| crystal | space group | theory | remark | enthalpy of formation [eV atom⁻¹] |
|---|---|---|---|---|
| orthorhombic CuNZr$_3$ | Cmcm, orthorhombic | DFT-PBEsol | - | -0.95 |
| hexagonal HfSiTa | P-62m, hexagonal | DFT (LDA) | doubtful: it includes the strain energy of another functional's geometry | -0.63 |
| tetragonal GaSr$_3$ | P4/mmm, tetragonal | PET-OMat-S (machine-learned potential) | - | -0.18 |
| hexagonal Fe$_3$Ge$_2$Zn | P6/mmm, hexagonal | DFT (LDA) | doubtful: it includes the strain energy of another functional's geometry | -0.11 |
| rhombohedral GdNiMg$_4$Ge$_2$ | R$\bar{3}$m | MACE-MPA-0 (machine-learned potential) | - | -0.26 |
| orthorhombic PbSe$_2$Zn | Pmc2$_1$, orthorhombic | DFT (r2SCAN) | - | -0.64 |
| tetragonal AuNi$_2$S$_4$V | P-42m, tetragonal | hybrid DFT (HSE06) | doubtful: it includes the strain energy of another functional's geometry | -0.66 |
| trigonal InSbSe$_2$Te | P3m1, trigonal | rev-vdW-DF2 | - | -0.34 |
| triclinic HfO$_2$TiZr$_2$ | P1, triclinic | DFT (LDA) | doubtful: it includes the strain energy of another functional's geometry | -2.05 |
| monoclinic Al$_4$AsN$_2$P | Cm, monoclinic | MACE-MPA-0 (machine-learned potential) | - | -0.73 |
| trigonal SnSr$_2$Te$_3$ | P-3m1, trigonal | hybrid DFT (HSE06) | - | -1.36 |
| tetragonal Pd$_2$PtTl | P4/mmm, tetragonal | rMS-RPBEl | - | -0.12 |